AM05 predicts that MnK₂GeF₆ (R3̄) (spin spiral with a rotation angle of 120°) has a highest spin moment of any atom of 4.528 μB and an E − E(FM start) of -4.460 meV per Mn atom.